Computed values

Q: What does hybrid DFT (HSE06) give for P on In's site next to a vacancy of In in zinc-blende InP [F-43m] (remark: P_In–v_In can rearrange into a lower defect; v_In can rearrange into a lower defect)?
A: The binding energy Eb (positive if bound) for EF = Ev + Eg/2 is 1.59 eV and the binding energy Eb (positive if bound) for n-type limit, EF = Ec is 1.25 eV.

Q: What does hybrid DFT (HSE06) give for magnesium chloride [R-3m, rhombohedral]?
A: The computed monolayer bandgap Eg is 7.50 eV.